Crystal  Space group  Method  Calculated band gap [eV]
Ge6SiC  R3m  rev-vdW-DF2  0.00